compound	symmetry	system	method	remark	ΔHf [eV atom⁻¹]
Cr1 Pt1	P4/mmm, #123	-	PBEsol	-	-0.22
Be3 Pb4 S3 Se4	R3m, #160	-	r2SCAN	doubtful: it includes the strain energy of another functional's geometry	-0.56
Ba1 In2 O4	I4/mmm, #139	-	PBEsol+D3(BJ)	-	-1.99
ZrNb3Mo3Al	R3	-	HSE06	doubtful: it includes the strain energy of another functional's geometry	-0.06
Al1 C4 Hf1 Ta2	P1, #1	P1 ordered phase, 58% dissimilar pairs	rMS-RPBEl	doubtful: it includes the strain energy of another functional's geometry	-0.47
Ni2 Sb2 Sm1	I4/mmm, #139	-	SevenNet-0 (machine-learned potential)	not the ground state	-0.58
Pt4 S6 Se4 Ta1	P3m1, #156	-	rSCAN	doubtful: it includes the strain energy of another functional's geometry	-0.54
Ag1 Al1 Ni1 Ta1	F-43m, #216	-	SevenNet-0 (machine-learned potential)	-	0.01
F6 Hg1 W1	R-3m, #166	-	r2SCAN	-	-2.43
Si2 V1 Zr2	P4/mbm, #127	-	r2SCAN	-	-0.81
Ca2 Cd1 O6 Se1	Fm-3m, #225	-	HSE06	-	-1.66
As2 In1 Zn2	I4/mmm, #139	-	HSE06	-	-0.06